First-principles data

At the PBE level, the LiAg$_{3}$Cl$_{4}$(100) surface [C2/m] (film thickness 6.4 Å) shows a mean distance to the closest neighbouring atom of 2.526 Å, a vertical distance between the film's topmost and bottommost nuclei of 3.971 Å and a minimum interatomic distance of 2.476 Å. At the PBE level, B27 iron monoboride shows an E$_{f}$ of -0.36 eV per atom. As measured, it has a formation enthalpy of -70 kJ/mol (approximate value). At the SevenNet-l3i5 (machine-learned potential) level, Ga3Al3P2As4 [P3m1] shows an arithmetic mean of the Voigt and Reuss shear moduli of 32.35 GPa, a VRH Young's modulus of 83.55 GPa, an elastic modulus C$_{11}$ of 113.8 GPa, an elastic modulus C$_{12}$ of 48.90 GPa, an elastic modulus C$_{13}$ of 36.15 GPa and an elastic modulus C$_{33}$ of 131.1 GPa. According to PBE+D3(BJ), neutral V$_\text{O}$ (next to 4 Sn) in MgSn$_{2}$O$_{3}$ [P2$_{1}$/m] (24 atoms per supercell, pure elements as reference) has a formation enthalpy of 3.83 eV. At the PBEsol level, the KAg$_{2}$AsO$_{4}$(100) surface [I$\bar{4}$2m] (film thickness 11.8 Å) shows an IP of 5.18 eV. At the WC level, fcc platinum shows a density of states within about 0.4 eV of the Fermi energy of 1.486 states/eV per atom. According to r2SCAN, Hf$_{8}$C$_{5}$ [R$\bar{3}$m] has a calculated E$_{gap}$ of 0.00 eV. At the PBEsol level, Pb$_{2}$TeS [P4/mmm] shows a formation energy referenced to the Fm$\bar{3}$m phases of PbS and PbTe of 85.83 meV atom⁻¹. At the LDA level, the HfW$_{2}$CrN$_{2}$(110) surface [P4mm] (film thickness 4.3 Å) (remark: doubtful) shows a density of states within about 0.2 eV of the Fermi energy of 0.706 states/eV per atom. At the PBE level, a (001) film of Au4Ag (about 7 Å thick ({110} on the underlying cubic axes), with Pt for the outermost Au) shows an electron work function of 5.21 eV. At the PBEsol level, the CdHgZnTe$_{3}$(100) surface [Imm2] (film thickness 6.7 Å) shows an electron affinity χ of 3.91 eV. At the PBE+D3(BJ) level, an atomically thin sheet of WMoSe$_{3}$Te [Pmn2$_{1}$] (1 layer thick) (remark: doubtful) shows an IP of 5.24 eV. According to PBEsol, Nb$_{6}$C$_{5}$N [P$\bar{3}$1m] has an E$_{f}$ of -0.69 eV per atom. At the HSE06 level, SnGeTe2 [Pm] (remark: doubtful: it includes the strain energy of another functional's geometry) shows a formation energy referenced to the R3m phases of GeTe and SnTe of 23.91 meV atom⁻¹. According to PW91, a sheet of Mo3SeS5 (remark: doubtful) has an IP of 6.04 eV. According to PBE+D3, the Li$_{4}$GeSiS$_{6}$(010) surface [Cm] (film thickness 5.9 Å) has an IP of 5.82 eV. At the r2SCAN level, a (010) slab of TiGe$_{2}$ (titanium digermanide) [Immm] (film thickness 7.0 Å) shows a density of states within about 0.2 eV of the Fermi energy of 0.552 states/eV per atom. According to PBEsol, MnCoGe$_{2}$ [C2/m] has an E$_{f}$ of -0.23 eV per atom. According to PBEsol, In3Al2GaN6 [P31m] has an incompressibility of 159 GPa. According to PBE+D3(BJ), a sheet of WMoSe4 [Pmma] (2 layers) has an electron effective mass of 0.69 m0. At the PBE level, the Cu2Sb-type dimanganese arsenide(001) surface (film thickness 6.3 Å) shows a calculated E$_{gap}$ of 0.00 eV. According to PW91, neutral H$_\text{i}$ in CdZnSe$_{2}$ [P$\bar{4}$m2] (32 atoms per supercell, pure elements as reference) (remark: doubtful: it includes the strain energy of another functional's geometry) has a formation enthalpy of 2.63 eV. According to LDA, Ge substituting for As (site 2 of 4) in Ga5As4Sb [Cm] (1 in 12) has a lattice constant a of 6.995 Å, a unit-cell edge length b of 4.042 Å, a unit-cell edge length c of 16.66 Å, an average distance from the dopant site to its 4 nearest neighbors of 2.409 Å and a per-atom volume change ΔV/V$_{0}$ of -0.536 %. At the HSE06+D3(BJ)-ATM level, the In$_{4}$GaAs$_{5}$(100) surface [Imm2] (film thickness 8.6 Å) shows a calculated E$_{gap}$ of 1.42 eV. In experiments on Ga0.2In0.8As (alloy, F-43m), the band gap is 0.51 eV (film, 300 K, direct; epitaxial single crystal on (100) GaAs, n = 1e17-1e18 cm-3, electroreflectance).